DFT results

Task: estimate the PBE+D3 result for Sn3GeSi2N8 (space group Pm) (-3.6% biaxial strain in the (001) plane).
Answer: mean electron effective mass 0.25 m_e

Q: What does LDA give for S (space group P3221) (at 3 GPa)?
A: The mean electron effective mass is 0.71 m_e.

Q: What does PBE+D3 give for PbGeO3 (space group R32, no. 155)?
A: The mean electron effective mass is 0.56 m_e.

Task: estimate the PBE result for HfSi5N8 (space group Pm, no. 6).
Answer: mean electron effective mass 0.96 m_e

Q: What does PBEsol give for ZrO2 (space group P42/nmc) (+3% uniaxial strain along [110], other dimensions held)?
A: The mean electron effective mass is 0.74 m_e.

Task: estimate the PBEsol+D4 result for Se (space group P3121) (remark: doubtful: the gap is so narrow that the bands may be inverted).
Answer: mean electron effective mass 0.05 m_e

Task: estimate the GLLB-SC result for ordered Sn0.5Si0.5C (space group R3m, no. 160).
Answer: mean electron effective mass 0.33 m_e

Q: What does PBEsol give for ordered Sc0.5Ga0.5N (space group P3m1, no. 156)?
A: The mean electron effective mass is 0.21 m_e.